DFT results

Crystal  Space group  Case  Functional  dNN(Si–O) at q = +2 [Å]  off-center displacement of Si (charge state +2) [Å]  dNN(Si–O) at q = -1 [Å]  off-center displacement of Si (charge state -1) [Å]
rhombohedral BaTiO3  R3m  Si on Ba's site  DD-RSH-CAM  1.63  1.37  1.78  1.07